When Fe6AlGe [No. 123] is calculated with BEEF-vdW, the formation enthalpy is -0.16 eV atom⁻¹. When Sb2Se2Te [No. 166] (-3% strain along [0001], no Poisson relaxation) is calculated with rev-vdW-DF2, the average nearest-neighbor distance is 2.896 angstrom, the minimum first-shell distance around Sb is 2.833 angstrom and the largest Sb–ligand distance in the first coordination shell is 3.150 angstrom. We ran GGA-PBEsol on MgScB4 [No. 51] (periodic 2/2 multilayer) and found that its volume is 9.6 Å³/atom. When WO2 [No. 225] ((001) in-plane biaxial strain of +1%, no out-of-plane cell relaxation) is calculated with GGA-PBEsol, the ρλ perpendicular to the c-axis is 5.835 10⁻¹⁶ Ω m², the ρ_0 × λ (∥ c) is 5.435 10⁻¹⁶ Ω m², the strain energy E_s is 4.084 meV atom⁻¹ and the direction-averaged in-plane stress σ_ip (positive for tension) is 6.412 GPa. When TiVInC [No. 186] is calculated with r²SCAN, the formation enthalpy is -0.64 eV atom⁻¹. We ran r²SCAN on CaLaPd2As2 [No. 164] (uniaxial strain ε = +3.6% along [11-20]) and found that its lowest zone-center optical phonon frequency (negative if imaginary) is 64.59 cm-1. We ran r²SCAN on ScIn3Te6 [No. 146] (remark: doubtful: the gap is so narrow that the bands may be inverted) and found that its electron effective mass is 0.22 mₑ. When Na2MgHgF6 [No. 146] (uniaxial strain ε = +0.5% along [1-100]) is calculated with GGA-PBEsol, the lowest zone-center optical phonon frequency (negative if imaginary) is 103.1 cm-1, the relative permittivity ε_r (electronic contribution, averaged over directions) is 2.356 and the long-wavelength index of refraction (isotropic average) is 1.535.